Computed values

Within DD-RSH-CAM, Se-site I in 2H-MoSe2 (P6_3/mmc) is found to have an I–Mo nearest-neighbour bond length for charge 0 of 2.72 Å, a magnitude of the I displacement from its lattice site for defect charge 0 of 0.26 Å, an I–Mo nearest-neighbour bond length for charge -1 of 2.82 Å and a magnitude of the I displacement from its lattice site for defect charge -1 of 0.31 Å.